First-principles data

DFT-r2SCAN predicts that Ag$_{3}$MoO$_{3}$F$_{3}$ in R3 has a total (electronic + ionic) dielectric constant of 14.8.
r2SCAN with spin–orbit coupling predicts that conduction-band electrons in Ca$_{2}$NH in Fd-3m has a Seebeck coefficient (1e+18 cm⁻³ doping, 900 K) of -709 μV/K, a Seebeck coefficient (1e+19 cm⁻³ doping, 900 K) of -511 μV/K, a Seebeck coefficient (1e+20 cm⁻³ doping, 900 K) of -315 μV/K and a Seebeck coefficient (1e+21 cm⁻³ doping, 900 K) of -136 μV/K.
HSE06 with spin–orbit coupling predicts that Ti$_{2}$NiRuSb$_{2}$ in I-42d has an undoped electrical conductivity over relaxation time along the a axis at 600 K of 0.0052 ×10¹⁸ per Ω m s, an undoped electrical conductivity over relaxation time along the a axis at 900 K of 0.12 ×10¹⁸ per Ω m s, an intrinsic σ/τ along c at 600 K of 0.0035 ×10¹⁸ per Ω m s and an intrinsic σ/τ along c at 900 K of 0.078 ×10¹⁸ per Ω m s.
DFT-r2SCAN gives CaAuAl in Pnma a λ of 0.27, a proportion of the total e-ph coupling strength λ carried by the three lowest-lying branches of 24 %, a SC transition temperature (Tc) of 0.00 K, a T$_{c}$^aniso of 0.00 K, a phonon-enhanced Sommerfeld coefficient of 3.0 mJ/(K² mol of formula units) and a N(E$_{F}$) for both spins of 0.33 per eV per atom.
r2SCAN with spin–orbit coupling gives conduction-band electrons in Cu$_{2}$GeO$_{3}$ in Cc (remark: The undoped crystal's own electrons and holes change the coefficient by 10 μV/K or more up to 10¹⁸ per cm³ at 300 K, up to 10¹⁹ at 600 K and up to 10²⁰ at 900 K, and the second set's often at heavier doping and lower temperature too. Those values hang on the gap, and on giving electrons and holes the same relaxation time. r2SCAN usually makes a gap too narrow. HSE06 gives these bands a gap of 1.53 eV) a (S²σ/τ)_max at T = 300 K of 3.7 ×10¹⁰ W/(m K² s), a (S²σ/τ)_max at T = 600 K of 10 ×10¹⁰ W/(m K² s) and a (S²σ/τ)_max at T = 900 K of 18 ×10¹⁰ W/(m K² s).
DFT-r2SCAN predicts that SrBiO$_{3}$ in R3 (remark: signs depend on the cell's orientation) has an ionic contribution to the Pockels coefficient r$_{41}$ of 3.47 pm/V, an ionic contribution to the Pockels coefficient r$_{33}$ of 1.43 pm/V, an ionic contribution to the Pockels coefficient r$_{51}$ of -2.19 pm/V, an ionic contribution to the Pockels coefficient r$_{22}$ of 2.28 pm/V, an ionic contribution to the Pockels coefficient r$_{11}$ of -0.88 pm/V and an ionic contribution to the Pockels coefficient r$_{13}$ of -0.87 pm/V.
DFT-r2SCAN gives AgIn$_{5}$S$_{8}$ in F-43m a frequency of the highest phonon mode of 366 cm⁻¹, a mean phonon frequency of 186 cm⁻¹, a Debye temperature θ$_{D}$ from the average phonon frequency of 356 K, a largest phonon band gap of 21 cm⁻¹, a phonon zero-point energy E$_{ZP}$ of 34.5 meV per atom and a specific isochoric heat capacity c$_{v}$ at T = 298 K of 0.343 J g⁻¹ K⁻¹.
DFT-r2SCAN gives SmRhO3 in Pnma a Sm phonon band center of 138 cm⁻¹, a Rh phonon band center of 240 cm⁻¹ and an O phonon band center of 438 cm⁻¹.